First-principles data

DFT (PBEsol) gives rhombohedral Rh3RuSr2 (space group R-3m) a magnetic moment of 0.17 μB per atom.

r2SCAN+rVV10 predicts that Be(N3)Cl (space group Pnna) has a magnetic moment of 0.00 μB per atom.

DFT (r2SCAN) gives rhombohedral Al6AuDy2Si4 (space group R-3m) (remark: 4f moments left out) a magnetic moment of 0.00 μB per atom.

DFT (r2SCAN) gives rhombohedral lithium cyanate (LiOCN) (space group R3m) a magnetic moment of 0.00 μB per atom.

r2SCAN+rVV10 predicts that trigonal Nb2Cd2Mg2O9 (space group P-3c1) has a magnetic moment of 0.00 μB per atom.

DFT (r2SCAN) gives PdTe (space group P4/nmm) a magnetic moment of 0.00 μB per atom.

DFT (r2SCAN) gives CuTe (space group Cmcm) a magnetic moment of 0.00 μB per atom.

r2SCAN+rVV10 gives tetragonal Cd2SbI (space group I-42d) a magnetic moment of 0.00 μB per atom.